First-principles data

compound  symmetry  theory  result
Pt$_2$Ni$_2$SiGe$_3$  Pm, No. 6  SevenNet-0 (machine-learned potential)  G$_{Hill}$ 21.62 GPa; VRH Young's modulus 61.43 GPa; ν$_H$ 0.421; aggregate compressional wave velocity V$_P$ 3.877 km/s; S-wave velocity of the polycrystalline material 1.435 km/s; θ$_D$ from elastic constants 197.1 K
HfMoS4  C2/m  PBE+D3(BJ)  E$_{form}$ -1.12 eV/atom
CaHfMoO6  P312  HSE06@PBE  computed E$_g$^dir 4.676 eV
GeIn$_2$S$_2$Te$_2$  Imm2, No. 44  GGA-PBE  mean atomic volume 29.8 Å³ per atom